First-principles data

compound & space group & functional & result \\
\hline
Zn$_{3}$Ni$_{4}$Zr & Pmma & r²SCAN & Zr-4d N(E$_{F}$) per eV per Zr atom 0.52; Ni-3d N(E$_{F}$) per eV per Ni atom 0.35; Zn-3d N(E$_{F}$) per eV per Zn atom 0.009 \\
Ti8FeSi2 & Immm & r²SCAN & Ti-3d N(E$_{F}$) per eV per Ti atom 0.92; Fe-3d N(E$_{F}$) per eV per Fe atom 0.51; Si-3p N(E$_{F}$) per eV per Si atom 0.13 \\
SrPtZn2 & Cmcm & r²SCAN & Sr-4d N(E$_{F}$) per eV per Sr atom 0.63; Pt-5d N(E$_{F}$) per eV per Pt atom 0.18; Zn-3d N(E$_{F}$) per eV per Zn atom 0.008 \\
GaSc$_{2}$C & C2/c & r²SCAN & Sc-3d N(E$_{F}$) per eV per Sc atom 0.44; Ga-4s N(E$_{F}$) per eV per Ga atom 0.044; Ga-4p N(E$_{F}$) per eV per Ga atom 0.94; C-2p N(E$_{F}$) per eV per C atom 0.069 \\
U2Ir2In & P4/mbm & r²SCAN & U-6d N(E$_{F}$) per eV per U atom 0.42; U-5f N(E$_{F}$) per eV per U atom 1.56; Ir-5d N(E$_{F}$) per eV per Ir atom 0.25; In-5s N(E$_{F}$) per eV per In atom 0.031; In-5p N(E$_{F}$) per eV per In atom 0.22 \\
AlZnIr$_{2}$Mn$_{2}$Ti$_{2}$ & P$\bar{4}$m2 & r²SCAN & Ti-3d N(E$_{F}$) per eV per Ti atom 0.99; Mn-3d N(E$_{F}$) per eV per Mn atom 0.88; Ir-5d N(E$_{F}$) per eV per Ir atom 0.34; Zn-3d N(E$_{F}$) per eV per Zn atom 0.011; Al-3p N(E$_{F}$) per eV per Al atom 0.30 \\
Ga$_{2}$Ir$_{3}$B & Pmm2 & r²SCAN & Ir-5d N(E$_{F}$) per eV per Ir atom 0.31; Ga-4s N(E$_{F}$) per eV per Ga atom 0.016; Ga-4p N(E$_{F}$) per eV per Ga atom 0.11; B-2p N(E$_{F}$) per eV per B atom 0.11 \\
La2Ni3Ga & P63/mmc & r²SCAN & La-5d N(E$_{F}$) per eV per La atom 0.66; La-4f N(E$_{F}$) per eV per La atom 0.074; Ni-3d N(E$_{F}$) per eV per Ni atom 0.68; Ga-4s N(E$_{F}$) per eV per Ga atom 0.030; Ga-4p N(E$_{F}$) per eV per Ga atom 0.78 \\